Formula  Symmetry  Case  Theory  Remark  Surface energy [J/m2]
monoclinic Al2S3 (aluminum sulfide)  C2/m  (100)-oriented surface, 22.3 Å film  LAK  doubtful: it includes the strain energy of another functional's geometry  0.2
monoclinic Co2 Ni5 Pt2  C2/m  (001)-oriented surface, 10.8 Å film  EAM (force field)  -  2.5
tetragonal Ge2 Pt2 Sm1  P4/nmm  (100)-oriented surface, 4.3 Å film  PET-OMat-S (machine-learned potential)  -  1.0
PtZn3  I4/mmm  (100) surface, 7.5 Å film  MACE-MPA-0 (machine-learned potential)  -  1.2
CoCrAs2  Pmn21  (100) surface, 10.4 Å film  HSE  doubtful: it includes the strain energy of another functional's geometry  1.2
tetragonal Pd6 Sn1 Te2  I4mm  (100)-oriented surface, 8.0 Å film  optB88-vdW  doubtful: it includes the strain energy of another functional's geometry  1.0
tetragonal Al1 Zr4  I4/m  (110)-oriented surface, 9.9 Å film  r2SCAN+SOC  doubtful: it includes the strain energy of another functional's geometry  2.0
monoclinic Al2 Au5 Zn2  C2/m  (010)-oriented surface, 8.7 Å film  PET-OMat-S (machine-learned potential)  -  0.6